Simulation summary

According to rev-vdW-DF2, the reaction AlCpI2* → AlI2* + (Cp)* on Al/Co-terminated CoAl(110) (remark: this method missed its lab check; a bond is so stretched that an adsorbate may be little more than its pieces; close to its periodic image, so may depend on the cell's size; the barrier may be far too high, as the path may not begin at the reactant's lowest pose; only an estimate, as no saddle converged) has an activation barrier from the adsorbed reactant of 0.73 eV. According to optB88-vdW//rev-vdW-DF2, the H-elimination step cyclo[C(CHCH)CHCHCHCH]* → cyclo[C(CHC)CHCHCHCH]* + H* on an Ni(111) slab (remark: the same calculation in rev-vdW-DF2 missed its lab check) has an activation barrier from the adsorbed reactant of 0.61 eV. According to r2SCAN+rVV10//rev-vdW-DF2, the surface reaction CHCHCC_ads → CHCC_ads + CH_ads over Ru(10$\bar{1}$5) (remark: the same calculation in rev-vdW-DF2 missed its lab check) has an activation barrier from the adsorbed reactant of 1.04 eV. At the rev-vdW-DF2 level, the reaction RuH(PF3)* → RuH* + PF3* on Al-terminated RuAl(100) (remark: this method missed its lab check) shows an activation barrier from the adsorbed reactant of 1.77 eV. At the rev-vdW-DF2 level, the reaction MoH2Cp2* → MoH2(cyclo[CCHCHCHCH])(Cp)* + H* on Mo(110) precovered with 11.4 O per nm² (surface cell area 1.75 nm²) (remark: this method missed its lab check on clean surfaces' barriers; the layer has a lower arrangement that the search missed; the barrier may be far too high, as the path may not begin at the reactant's lowest pose; the layer rearranges into a higher form than its reference, and a lower one may exist) shows an activation barrier from the adsorbed reactant of 1.38 eV and an energy of the transition state relative to the gas-phase reactant of -0.60 eV. At the rev-vdW-DF2 level, BF* → B* + F* on Rh(111) (remark: this method missed its lab check) shows an activation barrier from the adsorbed reactant of 2.58 eV. At the optB88-vdW//rev-vdW-DF2 level, the H$_{2}$_ad → 2 H_ad step on the Si-terminated PtSi(011) slab (bulk cell with b < a < c) (remark: the same calculation in rev-vdW-DF2 missed its lab check) shows an activation barrier from the adsorbed reactant of 0.50 eV and an energy of the transition state relative to the gas-phase reactant of 0.43 eV. At the RPBE//rev-vdW-DF2 level, SiI$_{2}$OC(CH$_{3}$)(CHC(CH$_{3}$)(O))* → SiIOC(CH$_{3}$)(CHC(CH$_{3}$)(O))* + I* on Si-terminated NiSi$_{2}$(111) shows an activation barrier from the adsorbed reactant of 0.61 eV.